First-principles data

| compound | space group | system | experiment | method | remark | surface energy γ [J/m2] |
|---|---|---|---|---|---|---|
| A-type Y2O3 | - | (0001) face, 11.6 Å thick | Y2O3 (cubic, Ia-3): mean surface energy = 1.66 J/m² (surface enthalpy) | WC | doubtful: it includes the strain energy of another functional's geometry | 0.85 |
| cubic LiIrGa2 | #225 | (110) face, 8.5 Å thick | - | DFT-LDA | doubtful: it includes the strain energy of another functional's geometry | 1.41 |
| rhombohedral CoAl | #166 | (11-20) face, 4.1 Å thick | - | DFT (PBEsol) | doubtful: it includes the strain energy of another functional's geometry | 2.17 |
| orthorhombic ZnSn2O5 | #63 | (001) face, 10.4 Å thick | - | LAK | doubtful: it includes the strain energy of another functional's geometry | 1.85 |
| MgCu2O3 | Pmmn | (100) surface, 8.1 Å film | - | revPBE+D3(BJ) | doubtful: it includes the strain energy of another functional's geometry | 1.33 |
| GaP | - | (110) face, 11.7 Å thick | surface energy = 0.94 J/m² ((110) face, fracture energy, fracture experiments) | r2SCAN meta-GGA | doubtful: it includes the strain energy of another functional's geometry | 0.90 |
| tetragonal RhAuPb4 | #97 | (100) face, 7.1 Å thick | - | DFT (PBE) | - | 0.35 |
| cubic Cs2YAgF6 | #225 | (110) face, 10.0 Å thick | - | SevenNet-l3i5 (machine-learned potential) | - | 0.24 |
| orthorhombic MgCdZn2O4 | #38 | (010) face, 8.0 Å thick | - | revPBE | doubtful: it includes the strain energy of another functional's geometry | 1.61 |
| LaLuO3 | Pnma | (100) surface, 8.8 Å film | - | DFT-LDA | - | 1.31 |
| antifluorite Mg2Ge | Fm-3m | (111) surface, 11.0 Å film | - | DFT (PBEsol) | - | 0.65 |
| rhombohedral CuGaAsBr | #160 | (11-20) face, 4.1 Å thick | - | PBE+D4 | doubtful: it includes the strain energy of another functional's geometry | 0.47 |
| CrF2 | P21/c | (010) surface, 4.6 Å film | - | PET-OMat-S (machine-learned potential) | - | 0.71 |
| rhombohedral MgZnSe2 | #160 | (11-20) face, 8.1 Å thick | - | RPBE | - | 0.32 |
| trigonal Ga2AlAs3 | #156 | (11-20) face, 8.1 Å thick | - | MS2 | doubtful: it includes the strain energy of another functional's geometry | 0.76 |
| cubic MnCoSn2 | #225 | (110) face, 6.7 Å thick | - | MACE-MPA-0 (machine-learned potential) | not the ground state | 0.39 |
| orthorhombic TiTa | #65 | (010) face, 9.3 Å thick | - | DFT (PBEsol) | doubtful: it includes the strain energy of another functional's geometry | 2.27 |
| tetragonal LuRu2Si2 | #139 | (100) face, 4.2 Å thick | - | DFT (PBEsol) | doubtful: it includes the strain energy of another functional's geometry | 2.51 |
| rhombohedral PtTe | #166 | (10-11) face, 10.1 Å thick | - | DFT (PBEsol) | - | 0.91 |
| cubic AlN | #216 | (110) face, 18.5 Å thick | - | DFT-LDA | - | 2.61 |
| B33 ZrNi | - | (001) face, 10.0 Å thick | - | DFT (PBE) | - | 1.85 |
| orthorhombic Sc2InN3 | #71 | (001) face, 19.2 Å thick | - | MACE-MPA-0 (machine-learned potential) | - | 2.60 |
| CuPt-ordered Ga2PAs | #160 | (11-20) face, 7.8 Å thick | - | DFT (PBE) | - | 0.62 |
| hexagonal close-packed Re | - | (11-20) face, 5.5 Å thick | - | DFT (PBE) | - | 3.19 |